First-principles data

PbY5Te4 (Immm) / r2SCAN+rVV10 / K<sub>0</sub>: 65 GPa
strontium orthovanadate (Sr<sub>3</sub>V<sub>2</sub>O<sub>8</sub>) (R-3m, rhombohedral) / r2SCAN+rVV10 / K<sub>0</sub>: 96 GPa
Cu<sub>2</sub>BeSiS<sub>4</sub> (I-42m, tetragonal) / r2SCAN / K<sub>0</sub>: 94 GPa
LaTa<sub>2</sub>O<sub>6</sub> (C2/m, monoclinic) / r2SCAN / K<sub>0</sub>: 141 GPa
LiScTeSe (P3m1, trigonal) / r2SCAN / K<sub>0</sub>: 41 GPa
AgCu<sub>2</sub>PSe<sub>4</sub> (I-42m, tetragonal) / r2SCAN / K<sub>0</sub>: 64 GPa
ScTiO (P4/nmm, tetragonal) / r2SCAN / K<sub>0</sub>: 148 GPa
NaNi<sub>2</sub>O<sub>3</sub> (P-3m1, trigonal) / r2SCAN / K<sub>0</sub>: 155 GPa
SrHfTeO6 (P312) / r2SCAN / K<sub>0</sub>: 97 GPa
Sc2MgCu3 (P-3m1) / r2SCAN / K<sub>0</sub>: 89 GPa
Ta<sub>4</sub>GeC<sub>2</sub> (Cmcm, orthorhombic) / r2SCAN / K<sub>0</sub>: 256 GPa
cobalt monotelluride (CoTe) (P6<sub>3</sub>/mmc, hexagonal) / r2SCAN / K<sub>0</sub>: 81 GPa
Mn<sub>2</sub>Fe<sub>3</sub>Ge (I4<sub>1</sub>/amd, tetragonal) / r2SCAN / K<sub>0</sub>: 136 GPa
Tm<sub>3</sub>Os (Pnma, orthorhombic) / r2SCAN / K<sub>0</sub>: 75 GPa
thortveitite-type scandium digermanate (C2/m, monoclinic) / r2SCAN / K<sub>0</sub>: 155 GPa
Sc2Zr2N3 (C2/m) / r2SCAN / K<sub>0</sub>: 178 GPa